Calculations on LiHgInF6 [P42nm] with DFT (r2SCAN) yield a dNN(Li–F) of 2.06 Å, a dNN(In–F) of 2.08 Å and a dNN(Hg–F) of 2.25 Å.
Calculations on LaCuAl2 [Cmcm] with DFT (r2SCAN) yield a dNN(Cu–Al) of 2.45 Å and a dNN(La–Cu) of 3.29 Å.